When Ga6Ce in P4/nbm, No. 125 is calculated with r2SCAN, the colour CIELAB (L*) is 82, the colour CIELAB (a*) is -1, the colour CIELAB (b*) is -1 and the colour CIELAB (C*) is 2. When LaTaO3(TeO3) in P-1 is calculated with r2SCAN, the electron mass (at 19° from [11−1]) is 4.0 m_e, the electron mass (at 23° from [1−10]) is 8.4 m_e and the electron mass (at 3° from [101]) is 13 m_e. We ran HSE06 on C20H25NO4 in P1 and found that its calculated band gap is 3.82 eV. We ran HSE06 on C12H10N2O5 in P-1, No. 2 and found that its calculated band gap is 3.29 eV. When AlNiCa in Pnma, No. 62 is calculated with r2SCAN, the resistivity times mean free path along worst axis is 40.7 ×10⁻¹⁶ Ω m². We ran r2SCAN on ZnLiNa3TeO6 in C2, No. 5 and found that its calculated band gap is 3.13 eV. We ran r2SCAN on ZnLa3Si in P-1, No. 2 and found that its magnetic moment is 0.17 μB per atom. We ran r2SCAN on Pd20La3Ge6 in Fm-3m, No. 225 and found that its formation energy is -0.68 eV per atom. When AlMgCa in Amm2, No. 38 is calculated with r2SCAN, the colour CIELAB (L*) is 84, the colour CIELAB (a*) is 4, the colour CIELAB (b*) is 2 and the colour CIELAB (C*) is 4. We ran r2SCAN with spin–orbit coupling on Cu2Pd7Fe2 in C2/m, No. 12 and found that its magnetic anisotropy constant is 0.21 MJ/m³, its magnetic anisotropy energy is 0.10 meV per magnetic atom, its magnetic anisotropy field is 0.83 T, its magnetic hardness parameter is 0.81, its bound on the energy product is 78 kJ/m³ and its spin magnetisation is 0.63 T. When MnNaSeS in Pmmn, No. 59 is calculated with r2SCAN shifted to the HSE06 gap, the refractive index at 589 nm (along a) is 4.59, the refractive index at 589 nm (along b) is 2.69 and the refractive index at 589 nm (along c) is 3.38. We ran r2SCAN on NpHgK2O6 in C2/m, No. 12 and found that its volume is 15.6 Å³ per atom. When Ni2CaH6 in P6/mmm, No. 191 is calculated with r2SCAN, the states at the Fermi level is 0.20 per eV per atom. We ran r2SCAN on Sc5Se6 in C2/m and found that its mean Bader basin volume (Sc) is 11.2 Å³ and its mean Bader basin volume (Se) is 30.7 Å³. When Ca2Ag3GaAl4 in P-4m2 is calculated with r2SCAN, the interband ε2 (0.5 eV) is 97, the interband ε2 (0.75 eV) is 38, the interband ε2 (1 eV) is 20, the interband ε2 (1.25 eV) is 14, the interband ε2 (1.5 eV) is 15 and the interband ε2 (2 eV) is 16. We ran r2SCAN+rVV10 on C6H7N3OS in P-1, No. 2 and found that its mean Bader basin volume (C) is 9.0 Å³, its mean Bader basin volume (H) is 4.1 Å³, its mean Bader basin volume (O) is 15.9 Å³, its mean Bader basin volume (N) is 12.6 Å³ and its mean Bader basin volume (S) is 29.7 Å³. When Sn4SbTe2Se in P2/m, No. 10 is calculated with r2SCAN+rVV10, the width of hyperbolic range is 0.00 eV and the mean interband ε2 from 800 to 2500 nm is 35. We ran r2SCAN on InCu3Ni2 in P6/mmm, No. 191 and found that its colour CIELAB (L*) is 77, its colour CIELAB (a*) is 0.00, its colour CIELAB (b*) is -3 and its colour CIELAB (C*) is 3. When Al8La3Sr in R3m, No. 160 is calculated with r2SCAN, the permittivity at 633 nm (ε1) is -4.1 and the permittivity at 633 nm (ε2) is 24. We ran r2SCAN+rVV10 on C22H30CdCl2N10O6S2 in P-1, No. 2 and found that its field gradient Vzz (Cl) is 6.93 ×10²¹ V/m², its field gradient's asymmetry (Cl) is 0.35, its quadrupole coupling size (Cl) is 13.7 MHz and its highest NQR line (Cl) is 6.98 MHz. When La3Ni8Ag in R3m is calculated with r2SCAN, the states at the Fermi level per eV per atom of its element (La 5d) is 0.32, the states at the Fermi level per eV per atom of its element (La 4f) is 0.033, the states at the Fermi level per eV per atom of its element (Ni 3d) is 0.57 and the states at the Fermi level per eV per atom of its element (Ag 4d) is 0.024. We ran r2SCAN on Li3Ni3Sn2 in R3m and found that its unscreened plasma energy of free electrons is 4.58 eV, its least unscreened plasma energy over polarisations is 3.37 eV, its lowest plasmon is 14.09 eV, its plasmonic quality −ε1/ε2 at 633 nm is 0.66, its sunlight absorbed by an opaque piece is 37 % and its daylight through a 10 nm film is 45 %. When WLaSr2O6 in P-1, No. 2 is calculated with HSE06, the sizes of the largest moments within atomic spheres (W) is 0.86 μB. We ran r2SCAN on RhMnTiHf in P4mm, No. 99 and found that its permittivity at 633 nm (ε1) is 8.8 and its permittivity at 633 nm (ε2) is 23. We ran r2SCAN on potassium peroxodisulfate in P-1, No. 2 and found that its elastic constant (C11) is 43.4 GPa, its elastic constant (C12) is 18.9 GPa, its elastic constant (C13) is 15.4 GPa, its elastic constant (C22) is 25.0 GPa, its elastic constant (C23) is 14.0 GPa and its elastic constant (C33) is 55.1 GPa. When HfNp2Tl2S6 in C2/m, No. 12 is calculated with r2SCAN+rVV10, the formation energy is -1.56 eV per atom. We ran r2SCAN on Co5Mg2P3 in Cmc2_1, No. 36 and found that its states at the Fermi level is 0.29 per eV per atom. When Mg3PtAu2Ga3 in P-62m is calculated with r2SCAN (remark: metallic, and in good metals electrons carry most of the heat), the bulk over shear modulus is 3.07, the longitudinal sound speed is 3.80 km/s, the transverse sound speed is 1.81 km/s, the mean sound speed is 2.04 km/s, the Debye temperature is 234 K and the minimum lattice thermal conductivity is 0.62 W/(m K). When Ga3Au2Ti3 in Immm, No. 71 is calculated with r2SCAN, the electrons per atom (filled shells, Ga 4p) is 2.5 and the band centre from the Fermi level (filled shells, Ga 4p) is -3.41 eV. When Ti3N2 in P-3m1, No. 164 is calculated with HSE06, the sizes of the largest moments within atomic spheres (Ti) is 0.48 μB. When antiperovskite IrMn3N in Pm-3m, No. 221 is calculated with r2SCAN, the formation energy is -0.51 eV per atom. We ran r2SCAN on Ca2Zn3In in Cm and found that its states at the Fermi level is 0.42 per eV per atom.